First-principles data

HSE06 on r²SCAN geometries run on amorphous InGaZnO4 of low density (4.75 g/cm³), In atom (bonded to 5 O; 2.75 Å from the defect) at an O vacancy (charge +2; the missing O was bonded to 3 In; nearest metals In at 2.3 Å, In at 2.5 Å, In at 2.7 Å, Ga at 3.2 Å and Ga at 3.6 Å) (remark: such values missed their lab check, which had only other elements; a learned potential made the glass) finished: quadrupole coupling C_Q of ¹¹⁵In = 313 MHz